Calculated properties

## bare Rh(111), C atom (bonded to O and Co; one of 2 alike) of intact adsorbed dicobalt hexacarbonyl tert-butylacetylene, coverage 1.01 per nm²
r²SCAN on r²SCAN+rVV10 geometries results
remark: partly dissociated, with a bond stretched by over 18%; at best metastable, as a reacted form is lower
Bader charge of C with the core hole (hole charge included): 0.33 e
spread of initial-state C 1s binding-energy shifts over like sites (maximum minus minimum): 0.26 eV

## fourth intermediate in the aqueous cleavage of the Si-N bond of Si(NH2)(OH)2-N(SiH3)2 (a cluster model of silicon nitride) by HO2⁻ (keeping its O-O bond), 3 further explicit waters, etchant at 1 mol/L, associative path; at this point: adduct
B3LYP-D4/C-PCM results
Si–N distance to the leaving group: 2.117 angstrom

## amorphous InGaZnO4 cooled from the melt at 3 K/ps, O atom (bonded to 2 Ga and 1 Zn; 3.51 Å from the defect) at interstitial H (charge -1; as a hydroxyl; nearest metals Ga at 2.4 Å, Ga at 2.4 Å, Zn at 2.6 Å, Ga at 3.2 Å and Ga at 3.3 Å)
r²SCAN results
remark: not checked against measurements; a learned potential made the glass; it may ionize in a larger cell; metals trap two of the electrons, and in HSE06 such forms are almost never as stable as charge +1; without the cell's charged background, about 0.2 eV higher per unit of positive charge; with the core hole its sign may differ
initial-state O 1s core-level shift (CLS) from the mean O binding energy in the defect-free film: 0.15 eV
initial-state chemical shift of the O 1s XPS binding energy from the same atom's defect-free value: 0.05 eV

## substitutional Zn on an Hf site near the amorphous HfO2/amorphous InGaZn4O7 interface, 1.1 Å into the amorphous HfO2 from interface 2, at a site bonded to 6 O, Fermi level at the VBM of amorphous InGaZn4O7, against hcp Zn and hcp Hf
r²SCAN results
remark: one site in one model; not converged with the cell's size; not checked against measurements
formation energy of the defect with charge q = -2: 9.75 eV

## MgO (space group Fm-3m), cadmium-for-magnesium substitution, net spin 1 μB at charge +1 and 0 μB at charge 0
r²SCAN results
remark: one charge would lose its carrier to a band; from an extrapolated curve; such barriers missed their lab check, and real ones can be far lower
classical hole capture barrier at charge 0 from the configuration coordinate diagram: 0.19 eV
Marcus barrier height for hole trapping at the defect with charge 0: 0.19 eV

## HfZrO4 (space group Pc), Al on Zr's site next to La on Hf's site, polar orthorhombic phase, Hf and Zr in alternate (001) planes, charge -1, spin 1/2, about C1 symmetry, nucleus: La with 8 O at 2.32 to 2.77 Å, part of the defect, 2.49 Å from the atom with the most spin
HSE06 results
remark: this charge is never the stable one; the isotropic part lacks core polarization
¹³⁹La isotropic hyperfine coupling constant: 43.4 MHz
axial component T of the ¹³⁹La A-tensor (A∥ = a_iso + 2T): 18.3 MHz

## pristine GaN(10-10), ordered monolayer of the phosphonic acid C7H9O3P (R-PO(OH)2 → RPO3H* + H*, R = benzyl, H* on a surface anion), 2.43 molecules per nm², 2 per cell
rev-vdW-DF2 results
remark: protons moved, so the layer isn't quite the equation's product
avg. no. of bonds to substrate: 2 per molecule
mean d(O_mol–Ga_surf): 1.88 angstrom

## H-terminated Si(100)-(2×1) (one H per dimer atom), band of the Hf-O stretch of O bonded to C and Hf (one mode per cell) at the reacting site after the step Si-H* + Hf(MeCp)2Me(OMe) → Si-Hf(MeCp)2(OMe)* + CH4, 1.2 nm² cell
PBEsol results
remark: not checked against measurements; the product may have lower forms; rough, from few k-points
total in-plane IR intensity per cell (both components added): 54 km/mol

## pristine GaSb(110), etch step *GaCl + HCl(g) → *GaCl-Cl + H (on 1 Sb) (HCl splitting its H-Cl bond; once the site has reacted with 1 HCl), 1.58 nm² cell
r²SCAN+rVV10 results
remark: the saddle covers only a later part of the step; charges from the smooth valence density
q_Bader(reacting Ga) at the TS: 0.52 e
q_Bader(reacting Sb) at the TS: -0.34 e
q_Bader(reacting Cl) at the TS: -0.46 e
q_Bader(reacting H) at the TS: 0.22 e

## SiO2(101) (α-cristobalite, single SiOH: 4.9 nm⁻²), O atom (in C2H6OSSb; bonded to C and Sb; accepting an H bond from O) of the adsorbed product of the step O-Sb(OEt)2* + H2S → O-Sb(OEt)(SH)* + EtOH (earlier: Sb(OEt)3 binds at O-H and loses OEt as EtOH), coverage 0.61 per nm²
HSE06 ΔSCF on r²SCAN+rVV10 geometries results
remark: its lab check passed, but had no case like this; the product may have lower forms; less sure, as electrons probably drifted into a level that the hole pulls down
E_B(O 1s) (adsorbate-free surface E_vac = 0, calibrated to one experimental line): 537.25 eV
O 1s core-level shift with respect to the substrate line: -0.70 eV

## RhAl (space group Pm-3m), vacancy-mediated migration of copper, on Al's site, paired with a vacancy of Al
r²SCAN results
remark: this method missed its lab check
diffusion activation energy at constant vacancy concentration: 2.52 eV

## (2×1)-reconstructed Si0.5Ge0.5(100) with each dimer atom capped by a single Cl, Si atom (in H8NSi3; bonded to 3 H and N; one of 2 alike) of reacted trisilylamine (split into ClH8NSi3 (with Cl from the slab, with no bond to the surface) and H (on Ge)), coverage 0.82 per nm²
PBEsol ΔSCF on r²SCAN+rVV10 geometries results
remark: its lab check passed, but had no case like this; one random arrangement of the alloy; other products may be lower
E_B(Si 2p3/2) (adsorbate-free surface E_vac = 0, calibrated to one experimental line): 106.20 eV
Si 2p3/2 core-level shift with respect to the substrate line: 0.83 eV

## Al8SbAs7 (space group F-43m), bismuth-for-aluminum substitution, an ordered alloy, on the 16e site with 4 As neighbours at a mean 2.48 Å
r²SCAN with HSE06 band edges results
ZPL (e⁻ capture at q = +1): 0.93 eV
reorganisation energy λ for electron capture by a centre of charge +1: 0.15 eV
average phonon energy for electron capture in charge state +1: 35 meV
HR factor S, lower limit (e⁻ capture, charge state +1): 4.3
classical activation energy for non-radiative electron capture by a centre of charge +1: 0.98 eV
free-to-bound emission linewidth at room temperature (electron capture in charge state +1): 0.22 eV

## Hf0.5Zr0.5O2 + 3.12 at.% Ba (cation basis), orthorhombic Pbca, antipolar, with 1.56% of O sites empty to balance the dopant charge, clamped to the polar phase's (001) plane at 0% biaxial strain, in its own lowest orientation, one quasi-random Zr16Hf15BaO63 cell
r²SCAN results
remark: not checked against measurements
min(a_pc, b_pc, c_pc): 5.054 angstrom
intermediate pseudocubic lattice constant: 5.103 angstrom
longest pseudocubic axis: 5.288 angstrom

## wurtzite ZnO with Si on 2.08% of the cation sites and compensating vacancies on 2.08% of the cation sites, stress-free, one quasi-random Zn46SiO48 cell, uniform polarization reversal through the layered hexagonal structure
HSE06 on r²SCAN+rVV10 geometries results
remark: not checked against measurements
polarization switching barrier: 122.1 meV per formula unit

## Ta4N5 (space group I4/m), zinc-for-tantalum substitution
RPBE on r²SCAN geometries results
remark: not checked against measurements
Zn impurity formation energy, referenced to bulk Zn and bulk Ta: 2.79 eV

## H-terminated InN(0001), reaction In(CH3)3(g) + H* → In(CH3)2* + CH4(g) (exchange with a surface group; the molecule's C atom bonds to the surface group's H atom, and the rest of the molecule stays on the surface) at a surface In atom, H on three top atoms in four, 1.30 nm² cell
transition-state theory on RPBE//r²SCAN+rVV10 results
remark: not checked against measurements; a carrier lies partly on the slab's underside; other bonds change too
log10 r (r in s⁻¹ per free site), from the gas phase at 1 Torr and 400 °C: -8.4
log10 r (r in s⁻¹ per free site), from the gas phase at 1 Torr and 550 °C: -6.9
log10 r (r in s⁻¹ per free site), from the gas phase at 1 Torr and 700 °C: -5.8

## 4-atom Ti nanocluster on a bare rutile TiO2(110) support, lowest form found, unreacted with the surface
HSE06+D3(BJ)//r²SCAN+rVV10 results
remark: the same calculation in r2SCAN+rVV10 missed its lab check; a larger cell may hold a lower, longer shape; rests on an intact structure that is metastable against reacting with the surface; the program warned about an electronic state; its magnetic state differs between methods; depends on the slab's thickness
binding energy per atom relative to free atoms (positive = bound): 4.60 eV
binding energy relative to separate adsorbed clusters of 2 and 2 atoms (positive if bound): -0.05 eV

## N2O on Ru(0001) in the presence of preadsorbed acac (2.5 ligands/nm²), 1.59 nm² cell, acac: acetylacetonate
rev-vdW-DF2 results
net adsorbate charge (Bader partitioning of the electron density): -1.33 e
work-function difference between the surface with and without the adsorbate: -0.12 eV
highest-frequency harmonic mode of the adsorbate: 935 1/cm

## zinc-blende AlP, calcium-for-aluminum substitution
HSE06 results
remark: not checked against measurements
free-to-bound emission linewidth at room temperature (electron capture in charge state 0): 0.34 eV

## amorphous ZrO2/amorphous Al2O3 heterostructure, Zr atom (bonded to 5 O at 2.01 to 2.19 Å and 1 Al at 3.15 Å; 2.1 Å from the defect's centre; 1.0 Å into the amorphous ZrO2 from the interface) at an O vacancy (charge 0; 0.1 Å into the amorphous Al2O3 from the interface) in a stack
HSE06 ΔSCF results
remark: atoms' shifts narrowly missed their lab check; one small model of the interface
ΔE_B(Zr 3d) relative to the same atom in the defect-free system: -0.67 eV

## monoclinic HfO2 (space group P21/c), Ta on Hf's site next to interstitial N, charge +1, spin 1/2, about C1 symmetry, nucleus: N with 1 O at 1.34 Å, 1 Ta at 2.10 Å and 2 Hf at 2.20 to 2.44 Å, part of the defect and with the most spin
r²SCAN on HSE06 geometries results
remark: this charge is never the stable one; in a test radical the isotropic part was over 25% off the all-electron value
isotropic hyperfine parameter A_iso of ¹⁴N: 31.1 MHz
¹⁴N anisotropic hyperfine constant b (A∥ = a + 2b): 28.7 MHz

## Si-Si back-bond oxidation of corner SiF-Si on an H-saturated Si10 cluster mimicking a (111) silicon face, by H2O2 and NH3 in water, 3 further explicit waters, etchant at 1 mol/L, its parts already together, multistep oxidation
LC-ωPBE-D3(BJ)/SMD//B3LYP-D4 results
remark: this method missed its lab check
overall free-energy barrier ΔG‡ (25 °C, largest climb from the reactants or any earlier minimum): 55.4 kJ/mol
log10 of the per-bond transition state theory rate in s⁻¹ at 25 °C with 1 M preformed etchant complex: 3.1

## gaseous Co(acac)(C4H6), name: (acetylacetonato)(butadiene)cobalt
binary-encounter-Bethe (BEB) theory on Hartree-Fock orbitals with an ωB97M-V threshold results
remark: not checked against measurements; spin-contaminated
maximum total electron-impact ionization cross section: 25.6 Å²
position of the maximum in the electron ionisation cross-section: 84 eV